{"compound": "Cu3Au-type PtCu3", "method": "r2SCAN meta-GGA", "G-modulus [GPa]": 61, "Young's modulus [GPa]": 166}
{"compound": "YCoW2O8", "space_group": "P-1, #2", "method": "r2SCAN+U", "mass density [g/cc]": 7.64, "energy relative to the most stable decomposition products [meV atom⁻¹]": 8}